DFT results

r2SCAN+rVV10 run on slab model of the monoclinic Hf0.5Zr0.5O2 (010) surface (P21/c, free-standing, 6 cation layers), Hf and Zr in alternate planes, 1×2 cell, bare (remark: not checked against measurements) finished: mean effective coordination number CN_eff for cation plane 1 from the top surface and its counterpart from the bottom surface = 5.25, mean effective coordination number CN_eff for cation plane 2 from the top surface and its counterpart from the bottom surface = 6.5, mean effective coordination number CN_eff for cation plane 3 from the top surface and its counterpart from the bottom surface = 6.55
r2SCAN+rVV10 run on slab model of the monoclinic HfO2 (110) surface (P21/c, free-standing, 8 cation layers), with 1 × (O replaced by 2 Cl) on each face per 38 Å² cell (remark: not checked against measurements) finished: mean effective coordination number CN_eff for cation plane 1 from the top surface and its counterpart from the bottom surface = 5.9, mean effective coordination number CN_eff for cation plane 2 from the top surface and its counterpart from the bottom surface = 6.7, mean effective coordination number CN_eff for cation plane 3 from the top surface and its counterpart from the bottom surface = 6.7, mean effective coordination number CN_eff for cation plane 4 from the top surface and its counterpart from the bottom surface = 6.7
r2SCAN+rVV10 run on a free-standing (011) film of 8 cation layers cut from non-polar orthorhombic (Pbcn) ZrO2, indexed on a 5.0 × 5.6 × 5.2 Å cell, with 2 H2O taken up on each face per 38 Å² cell (remark: not checked against measurements; the Pbcn crystal isn't quite a minimum; it may have no barrier to the lower form; only metastable) finished: mean effective coordination number CN_eff for cation plane 1 from the top surface and its counterpart from the bottom surface = 5.5, mean effective coordination number CN_eff for cation plane 2 from the top surface and its counterpart from the bottom surface = 6.0, mean effective coordination number CN_eff for cation plane 3 from the top surface and its counterpart from the bottom surface = 5.6, mean effective coordination number CN_eff for cation plane 4 from the top surface and its counterpart from the bottom surface = 5.8